DFT results

When a neutral P vacancy in ferroelectric Sn2P2S6 (Wyckoff position 2a at (0.33, 0.14, 0.77), P-rich limit) is calculated with r²SCAN, the ΔE_f is 2.48 eV.
We ran HSE06 on Co at the Mg position in rock-salt MgO and found that its emission bandwidth at 300 K for hole capture by a center of charge -1 is 0.75 eV.
We ran DD-RSH-CAM on interstitial Pt in Li2Pt(IO3)6 [P3] (remark: further charges may be stable) and found that its (+3/+4) transition level above the valence band is 1.17 eV, its (+3/+4) transition level below the conduction band is 3.73 eV, its (+2/+3) triple donor level above the valence band is 1.81 eV, its (+2/+3) triple donor level below the conduction band is 3.10 eV, its (+1/+2) double donor level above the valence band is 2.77 eV and its (+1/+2) double donor level below the conduction band is 2.14 eV.
When Li at the Zn position in AgZnPS4 [Pna2_1] (defect formation energy minimized over growth conditions) is calculated with r²SCAN with HSE06 band edges (remark: further charges may be stable), the formation energy with the Fermi level at midgap is -0.34 eV.